Calculated properties

At the r2SCAN level, a neutral barium vacancy defect (site 1 of 2) in CuAgBa2 (space group R3m, No. 160) (28-atom host supercell) shows a density of states within about 0.4 eV of the Fermi energy of 0.737 states/eV per atom.
At the r2SCAN level, the ordered CdS0.2Te0.8(100) surface (space group I-4m2, No. 119) (slab thickness = 6.8 Å) shows an E_vac − E_CBM of 3.92 eV.
At the rSCAN level, YK2CsI6 (space group R3, No. 146) shows a calculated max. energy gap near E_F of 3.998 eV and a calculated gap between the highest occupied and lowest unoccupied levels of 3.998 eV.
According to HSE06, the ZnZr2N(11-20) surface (space group R-3m, No. 166) (slab thickness = 6.5 Å) (remark: doubtful: it includes the strain energy of another functional's geometry) has a surface formation energy of 1.94 J/m2.
As measured, CoPS (pyrite-type derivative, tetragonal) has a band gap of 0.4 eV (298 K). According to HSE12s, cobalt phosphosulfide (CoPS) (space group Pca21, No. 29) has a calculated energy band gap of 2.31 eV.
At the LDA level, Al4Co2CuRu (space group I4/mmm, No. 139) shows a density of states within about 0.4 eV of the Fermi energy of 0.421 states/eV per atom.
According to r2SCAN, a lutetium-on-yttrium substitution in In3NiRh2Y3 (space group P31m, No. 157) (1 in every 9 substituted) has a density of states within about 0.4 eV of the Fermi energy of 0.610 states/eV per atom.
At the HSE06 level, the CrTi2CN2(010) surface (space group Immm, No. 71) (slab thickness = 8.3 Å) shows a calculated energy band gap of 0.00 eV.
At the r2SCAN level, a potassium-on-barium substitution (5-fold site) in Al6Ba5 (space group P-6m2, No. 187) (1 in every 15 substituted) shows a substitutional energy of 0.89 eV.
At the HSE06 level, the Ni3Co(100) surface (space group Imm2, No. 44) (slab thickness = 3.7 Å) shows a calculated energy band gap of 0.00 eV.
At the LDA level, a neutral Cl vacancy in Cs2NbClI5 (space group I4mm) (36-atom cell, from the pure elements) (remark: doubtful: it includes the strain energy of another functional's geometry) shows a formation enthalpy of 2.76 eV.
At the PBEsol+SOC level, cobalt monosilicide (CoSi) (space group Pnma, No. 62) shows a calculated energy band gap of 0.00 eV.
At the PBEsol level, a neutral iodine-on-vanadium antisite defect in a sheet of VMgI4 (36-atom host supercell) shows an E_vac − E_CBM of 4.63 eV.
According to PBEsol, the TlCsTeSe2(010) surface (space group C2/m, No. 12) (slab thickness = 10.7 Å) has an E_vac − E_CBM of 3.12 eV.
According to BEEF-vdW, ordered Mg0.5Zn0.5Se (space group Cm, No. 8) has a calculated max. energy gap near E_F of 1.879 eV and a calculated gap between the highest occupied and lowest unoccupied levels of 1.879 eV.
According to HSE06, a germanium-on-antimony substitution in InMg2SbN4 (space group Pmn21, No. 31) (1 in every 4 substituted) has a calculated max. energy gap near E_F of 1.615 eV, a calculated gap between the highest occupied and lowest unoccupied levels of 0.525 eV, a total magnetic moment per cell of 1 μB and a maximum site-projected spin moment of 0.444 μB.
In experiments on Mn3Ge (D0_22, I4/mmm), the saturation moment per atom is 0.23 μB (298 K, composition Mn3.4Ge). At the r2SCAN level, hexagonal Mn3Ge (space group P63/mmc) shows a magnetization M of 2.60 μB per atom.
According to WC, NbAu2 (space group P6/mmm) has a density of states within about 0.4 eV of the Fermi energy of 0.372 states/eV per atom.
According to r2SCAN, the Al3Ga2IrSc3(10-10) surface (space group P-62m, No. 189) (slab thickness = 5.7 Å) has a calculated energy band gap of 0.00 eV.
At the LDA level, Pt8Mo2VNb (space group Fmmm, No. 69) shows a density of states within about 0.4 eV of the Fermi energy of 0.641 states/eV per atom.
At the r2SCAN level, Ge5Si (space group P21, No. 4) shows a calculated max. energy gap near E_F of 0.296 eV and a calculated gap between the highest occupied and lowest unoccupied levels of 0.296 eV.
According to HSE06, the AuPt2(0001) surface (space group P-3m1, No. 164) (slab thickness = 13.9 Å) (remark: doubtful: it includes the strain energy of another functional's geometry) has a surface formation energy of 1.43 J/m2.
At the r2SCAN+D3(BJ) level, a sheet of As2SSe2 (space group R-3m) (1 layer) shows a cleavage energy E_cl of 0.34 J/m2.
According to SG4, ZrPtZn (space group P-62m) (remark: doubtful: it includes the strain energy of another functional's geometry) has a formation energy from the elements of -0.80 eV/atom.
According to LDA, a bismuth-on-sulfur substitution (site 3 of 3) in wurtzstannite CZTS (1 in every 16 substituted) (remark: doubtful) has a total magnetic moment per cell of 0.000 μB and a maximum site-projected spin moment of 0.000 μB.
At the LDA level, an antimony-on-bismuth substitution (site 1 of 2) in a sheet of SnGeBi4Te8 (x_Sb = 25%) shows an E_vac − E_CBM of 4.47 eV.
At the PBEsol level, a neutral Sn vacancy (4-fold site) in Sr2Ir4ZnSn3 (space group P-4m2) (30-atom cell, from the pure elements) shows a formation enthalpy of 2.50 eV.
According to r2SCAN, the Zn4RuSc2(100) surface (space group P4/nmm, No. 129) (slab thickness = 10.0 Å) has an average nearest-neighbor distance of 2.550 Å, a film thickness (nucleus to nucleus) of 9.443 Å and a shortest interatomic distance of 2.450 Å.
According to HISS, the Al4AgYGe2(11-20) surface (space group R-3m, No. 166) (slab thickness = 10.5 Å) has a calculated energy band gap of 0.00 eV.
At the HSEsol level, the Al3NiPt2Hf3(10-10) surface (space group P-62m, No. 189) (slab thickness = 18.3 Å) shows a calculated energy band gap of 0.00 eV.
At the LDA level, the (11-20) surface of InSbSnS (space group R3m) (7.1 Å film) (remark: doubtful: it includes the strain energy of another functional's geometry) shows a surface formation energy of 0.42 J/m2.
At the mBEEF level, a neutral Ti interstitial in Ti4CuSi4 (space group C2/m) (27-atom cell, from the pure elements) (remark: doubtful: it includes the strain energy of another functional's geometry) shows a formation enthalpy of 2.83 eV.